Calculated properties

## α-cristobalite SiO2(101) with 4.9 single silanols per nm², band of the rock of CH3 bonded to Si (the highest in wavenumber of 3 such; 3 modes per cell) at the reacting site before the step O-SiMe3* + MoO2Cl2 → O-MoO2Cl* + SiMe3Cl (earlier: SiMe3(NMe2) binds at O-H and loses NMe2 as HNMe2), 1.6 nm² cell
PBEsol results
remark: not checked against measurements
IR band intensity per simulation cell (electric field along the surface normal): 40 km/mol